DFT results

Formula	Space group	System	Theory	Remark	Result
LuHI	R3̄m	-	PET-MAD-S 1.6 (machine-learned potential)	doubtful: it includes the strain energy of another functional's geometry	ΔHf -1.05 eV/atom
Ru₂ZrSc	Fm3̄m	-	r2SCAN	-	ΔHf -0.72 eV/atom
AuYSi	P6̄2m	-	r2SCAN	-	DOS within ~0.2 eV of EF 0.154 states/eV per atom
SnPb₂S₃	Immm	+0.5% isotropic strain within the (010) plane	PET-MAD-S 1.6 (machine-learned potential)	-	atomic volume 26.3 Å3/atom
Mn₂VNb	Fm3̄m	-	mBEEF	-	DOS within ~0.2 eV of EF 0.374 states/eV per atom
Pd2B	Pnnm	-	r2SCAN	-	lowest optical phonon frequency at Γ (imaginary shown as negative) 94.42 1/cm
AlAg₃Sr₂	Cm	-	N12	-	ΔHf -0.16 eV/atom
Au₃CsTe₂	P3̄m1	-	HSE06	-	lattice parameter a 6.750 Å; cell length c 5.871 Å; ρ 7.018 g/cm3; ⟨dNN⟩ 2.848 Å
YAlO3	Pnma	-0.8% biaxial strain in the (001) plane	HSE06	-	calculated energy gap 7.31 eV
cubic dicalcium stannide	Fm3̄m	-2% [001] uniaxial strain	r2SCAN	-	E_strain 2.989 meV/atom; uniaxial stress (+ tensile, − compressive) -1.299 GPa
Co₂CaSi₂	I4/mmm	-2.4% isotropic strain within the (001) plane	r2SCAN	without LO-TO splitting	top zone-centre optical mode 427 1/cm
Cd₃LiRbO₄	Cm	-	PBEsol	-	atomic volume 15.3 Å3/atom